r2SCAN meta-GGA predicts that an O atom (bonded to 2 In and 1 Ga; 3.03 Å from the defect) at interstitial H (charge +1; as a hydroxyl; nearest metals In at 2.5 Å, In at 2.7 Å, In at 2.7 Å, Zn at 2.7 Å and Ga at 2.7 Å) in a-InGaZnO₄ (cooling rate 3 K/ps) (remark: not checked against measurements; a learned potential made the glass; without the cell's charged background, about 0.2 eV higher per unit of positive charge; with the core hole its sign may differ) has an initial-state O 1s binding-energy shift (relative to its element's mean in the defect-free film) of 0.16 eV and an initial-state O 1s binding-energy shift (relative to the same atom without the defect) of 0.13 eV.